Computed values

We ran MACE-MPA-0 (machine-learned potential) on rock-salt TiC in Fm-3m and found that its longitudinal speed of sound in a polycrystal is 10.57 km/s, its transverse speed of sound in a polycrystal is 6.458 km/s and its elastic Debye temperature is 980.2 K. As measured, TiC (Fm-3m) has a longitudinal speed of sound of 10.12 km/s (ceramic, ultrasonic pulse-echo), a transverse speed of sound of 6.1 km/s (ceramic, 96% dense, pulse-echo ultrasonic) and a Debye temperature of 845 K (calorimetric, per gram-atom basis, average or preferred value, low-temperature heat capacity).